A sheet of NbS2 was studied in SevenNet-l3i5 (machine-learned potential), where its mean in-plane stiffness (2D Young's modulus) equals 71.99 N/m. A 2D sheet of Si was studied in DFT-PBE, where its mean in-plane stiffness (2D Young's modulus) equals 69.93 N/m.